Simulation summary

monoclinic ZrO₂ (P21/c) with compensating vacancies on 1.56% of the O sites and 6.25 cat.% La successively filling adjacent cation planes perpendicular to the b axis of the polar phase, Zr₃₀La₂O₆₃ supercell, zero stress by LDA (remark: not checked against measurements) → pseudocubic lattice parameter, shortest axis 5.108 Å, intermediate pseudo-cubic cell parameter 5.211 Å, longest pseudocubic lattice constant 5.246 Å